Computed values

p(2×1)-O/W(110) (0.5 ML, threefold hollow), surface W atom (bonded to O and 10 W, and to N of the adsorbate; 1.0 Å below the adsorbate-free surface's top heavy atom; one of 2 alike) beside the adsorbed product of the step Ti(NMe2)4 → Ti(NMe2)3* + NMe2*, adsorbate coverage of 0.88 per nm² by RPBE ΔSCF on r2SCAN+rVV10 geometries (remark: its lab check passed, but had no case like this; the product may have lower forms) => W 4f7/2 BE (vs. E<sub>F</sub>, one-point calibration to experiment) 31.52 eV, XPS chemical shift of W 4f7/2 from the substrate component 0.13 eV